DFT results

According to r2SCAN+rVV10, Nb$_3$Si$_5$As (201) (space group #5) has a WF of 4.41 eV.
According to DFT-r2SCAN, the (1 3 0) surface of orthorhombic samarium gold silicide (SmAu4Si2) (space group Cmmm, #65) has a WF of 4.36 eV.
According to DFT-r2SCAN, Cr$_2$GeO$_6$ (100) (space group #65) has a WF of 6.72 eV.
At the DFT-r2SCAN level, the (211) surface of Mo3As (space group Pm-3n) shows a WF of 4.07 eV.
At the DFT-r2SCAN level, the (100) surface of TlLaCu6Al8O24 (space group Pm-3) shows a WF of 5.82 eV.
At the r2SCAN+rVV10 level, Nb$_5$Ge$_3$C (21-32) (space group #193) shows a WF of 4.23 eV.
At the r2SCAN+rVV10 level, Na$_2$Hf$_6$P$_3$Te$_6$ (0001) (space group #162) shows a WF of 1.71 eV.
At the DFT-PBEsol level, the (001) surface of BaIrTe2 (space group P4/nmm) shows a WF of 4.36 eV.